DFT (PBEsol) run on NiAs-type BaO (space group P63/mmc), -2.4% (11-20) biaxial strain, out-of-plane dimension fixed finished: median energy of the optical transitions = 7.544 eV, energy relative to the unstrained cell = 14.40 meV/atom, mean in-plane stress, positive in tension = -4.801 GPa
AK13 run on orthorhombic C4HfSi3 (space group Amm2), Pm ordered phase finished: median energy of the optical transitions = 6.292 eV
Hartree-Fock run on monoclinic CuLi2S4Sb (space group Pc), biaxially strained by +2% in the (001) plane finished: median energy of the optical transitions = 14.14 eV
HSEsol run on orthorhombic AlCuS2 (space group Fdd2) finished: median energy of the optical transitions = 7.788 eV
DFT (PBEsol) run on hexagonal GaHNaP (space group P63mc) finished: median energy of the optical transitions = 4.417 eV
TASK run on orthorhombic O2Se (space group Pmc21), biaxially strained by -1.5% in the (100) plane finished: median energy of the optical transitions = 8.252 eV
LAK run on InAl5SbAs5 (space group P3m1) finished: median energy of the optical transitions = 4.649 eV
LAK run on CsTaAs2O8 (space group C2/m) finished: median energy of the optical transitions = 9.893 eV
mBEEF run on Cu2AgAsSeS3 (space group Cm) finished: median energy of the optical transitions = 1.813 eV
DFT (PBEsol) run on RbBaP (space group F-43m) finished: median energy of the optical transitions = 3.299 eV, Poisson's ratio (Hill average) = 0.320, longitudinal speed of sound in a polycrystal = 3.197 km/s, transverse speed of sound in a polycrystal = 1.644 km/s, elastic Debye temperature = 163.2 K
HSE06+D3 run on cubic Xe (space group Im-3m) finished: median energy of the optical transitions = 11.40 eV
mBEEF run on tetragonal As2Cd (space group I4122), biaxially strained by +1% in the (110) plane finished: median energy of the optical transitions = 3.303 eV, energy relative to the unstrained cell = 1.124 meV/atom, mean in-plane stress, positive in tension = 0.936 GPa
rev-vdW-DF2 run on rhombohedral N9Sb (space group R-3), pressure: 1 GPa finished: median energy of the optical transitions = 5.071 eV
DFT (r2SCAN) run on orthorhombic MgS4Zn3 (space group Cmmm) finished: median energy of the optical transitions = 5.771 eV
Hartree-Fock run on hexagonal MoSi2, -1.5% uniaxial deformation along [11-20] finished: median energy of the optical transitions = 9.864 eV
HSE06+BSE run on tetragonal GaInSe2 (space group P42/m) finished: median energy of the optical transitions = 3.887 eV
r²SCAN+rVV10 run on AuCl3 (space group P21/c) finished: median energy of the optical transitions = 4.475 eV
DFT (PBEsol) run on rhombohedral AlBiCl6 (space group R-3) finished: median energy of the optical transitions = 5.833 eV
mBEEF run on rhombohedral Cl3Ge (space group R-3) finished: median energy of the optical transitions = 9.333 eV
DFT (r2SCAN) run on rhombohedral CaLa2O6Pb (space group R-3) finished: median energy of the optical transitions = 7.968 eV
r²SCAN+D3(BJ) run on tetragonal O4SeZn (space group I41/a) finished: median energy of the optical transitions = 9.790 eV
rev-vdW-DF2 run on monoclinic Se3Zr (space group P21/m), biaxially strained by +3% in the (001) plane finished: median energy of the optical transitions = 3.626 eV, energy relative to the unstrained cell = 14.75 meV/atom, mean in-plane stress, positive in tension = 3.177 GPa
mBJ run on tetragonal BaCdO2 (space group P4/nmm) finished: median energy of the optical transitions = 8.119 eV
DFT (r2SCAN) run on tetragonal HfO10V2W (space group P4), pressure: 2.5 GPa finished: median energy of the optical transitions = 5.691 eV